First-principles data

According to PBEsol, a single In atom adsorbed at an A-type, square-microfaceted step of Hf(0001) has a distance to the nearest Hf atom (at the step's foot) of 2.99 Å and a magnitude of its Hirshfeld spin moment (at the step's foot) of 0.00 μB.